SeSn3Zr5 (P63/mcm, hexagonal), (30-34) surface plane by r²SCAN -> work function 3.86 eV
alpha-AlLiO2 (R-3m, rhombohedral) by r²SCAN+rVV10 -> magnetic moment 0.00 μB/atom
inverse perovskite AlCSc3, (100) surface plane by r²SCAN -> surface energy γ 1.57 J/m2
CaMn4O24Sb4Sr7 (I-4, tetragonal) by HSE06 -> calculated bandgap 2.26 eV
B6Th (Pm-3m, cubic) by r²SCAN -> heat of formation -0.53 eV/atom; vs expt.: formation enthalpy -228 kJ/mol (cubic, 298 K)
Ba2HfO6Ti (Fm-3m, cubic) by HSE06 -> calculated bandgap 3.99 eV; vs expt.: BaHf0.5Ti0.5O3 (alloy, amorphous): optical gap 4.6 eV (film, direct allowed transition fit, spectroscopic ellipsometry)
Ir3Rh7 (C2/m, monoclinic) by PBEsol -> magnetic moment 0.00 μB/atom
BaMnO4 (Pnma, orthorhombic) by r²SCAN -> density 4.67 g/cm³, energy above the lowest-energy combination of other phases -19 meV/atom; vs expt.: density 4.85 g/cm³ (298 K)